Formula & Space group & System & Method & Remark & Result \\
\hline
Na2ZrTeO6(11-20) surface & R-3 & 5.5 Å thin film & sX-LDA & - & calculated VBM–CBM gap 3.93 eV \\
Rb2KCoH6(110) surface & Fm-3m & 5.9 Å thin film & r²SCAN & - & surface energy per unit area 0.41 J m⁻² \\
Ba2TiTaO6 & Fm-3m & tungsten substituting for tantalum (W_Ta), site fraction 1/4 & r2SCAN+rVV10 & doubtful & energy of substitution 2.96 eV \\
Ag2Al2S3Te & C2 & Se substituting for S (site 2 of 2), 5.56% Se & HSE & - & lattice parameter a 12.10 Å; lattice constant b 5.841 Å; c-axis length 6.036 Å; average nearest-neighbor distance at the 4-coordinate dopant site 2.553 Å; relative change in mean atomic volume 0.703 % \\
CsKIn2Pb2 & P4mm & calcium substituting for potassium (Ca_K), site fraction 1/4 & HSE & doubtful & DOS within ~0.4 eV of EF 0.192 states/eV per atom \\
YbMn2Ge2 & I4/mmm & - & GGA-PBEsol & doubtful: the average over energy may be far from the value at the Fermi level itself, and can even change the other way & DOS within ~0.4 eV of EF 2.507 states/eV per atom; spin polarization near EF -8.80 % \\
Pb3S2Se & P21/m & - & MACE-MPA-0 (machine-learned potential) & - & VRH shear modulus G 22.65 GPa; Young's modulus (Voigt–Reuss–Hill average) 58.63 GPa; Hill-averaged Poisson ratio 0.294; speed of sound (longitudinal, polycrystalline) 3.221 km s⁻¹; isotropic aggregate VS 1.740 km s⁻¹; Debye temperature from elastic constants 189.8 K \\
SrRhBi(100) surface & P21/m & 10.9 Å thin film & r2SCAN+SOC & - & surface energy per unit area 0.52 J m⁻² \\